First-principles data

[r2SCAN+rVV10] alpha-cristobalite SiO₂ (101) surface carrying 4.9 × 10¹⁴ single silanols/cm², band of the Si-O stretch of O bonded to Hf and Si (one mode per cell) at the reacting site after the step O-H* + Hf(MeCp)2Me(OMe) → O-Hf(MeCp)2Me* + MeOH, cell area 1.6 nm² (remark: such values missed their lab check in r2SCAN+rVV10; the product may have lower forms): vibrational frequency in the harmonic approximation = 1033 cm^-1, harmonic frequency of the deuterated isotopologue (D replacing H) = 1034 cm^-1
[rev-vdW-DF2] β-Si₃N₄(0001) surface terminated with 6.0 NH₂ and 6.0 NH per nm², band of the symmetric N-H stretch of NH2 bonded to Hf (the higher in wavenumber of 2 such; one mode per cell) at the reacting site after the step N-H* + N-Hf(NH2)3* → (N)2Hf(NH2)2* + NH3 (earlier: HfCl4 binds at N-H and loses Cl as HCl, then NH3 replaces the grafted group's Cl with NH2, releasing HCl (three times)), cell area 1.5 nm² (remark: such values missed their lab check in r2SCAN+rVV10; the product may have lower forms): vibrational frequency in the harmonic approximation = 3398 cm^-1